DFT results

According to the study of doping limits (r²SCAN, against HSE06's band edges), β-SnB4O7 has an E_CBM − E_pin for n-type doping of 2.30 eV and a p-type doping limit above the VBM of 0.71 eV. According to the study of doping limits (r²SCAN, against HSE06's band edges), tetragonal Zn2SiS4 (space group I-42m) has an E_CBM − E_pin for n-type doping of 1.21 eV, a p-type doping limit above the VBM of 0.69 eV and a larger of the n-type and p-type doping limits of 1.21 eV. According to the study of doping limits (r²SCAN, against HSE06's band edges), 6H-SiC (space group P6_3mc) has an E_CBM − E_pin for n-type doping of -1.55 eV and a p-type doping limit above the VBM of -0.66 eV. At the the study of doping limits (r²SCAN, against HSE06's band edges) level, tetragonal BeCdGe2P4 (space group I-4) shows an E_CBM − E_pin for n-type doping of 0.161 eV and a p-type doping limit above the VBM of 0.25 eV.